DFT results

Crystal & Symmetry & Case & Method & Surface energy σ [J m-2] \\
\hline
tetragonal TbMn4Al8 (111) & I4/mmm & - & r2SCAN & 1.6 \\
tetragonal Ag4TeSe5 (310) & I4/m & - & r2SCAN & 0.3 \\
orthorhombic Sc3As2S (103) & Immm & - & r2SCAN & 0.7 \\
beta-TiCu3 (121) & - & - & r2SCAN & 2.0 \\
YZrRu2 & P4/mmm & (103) surface & PBEsol & 2.1 \\
monoclinic BiSnSe2Br (101) & C2/m & - & r2SCAN+rVV10 & 0.3 \\
cubic Al26BP27 (110) & F-43m & - & r2SCAN & 1.0 \\
monoclinic Na2TaNiSe4 (001) & C2/c & - & r2SCAN+rVV10 & 0.2 \\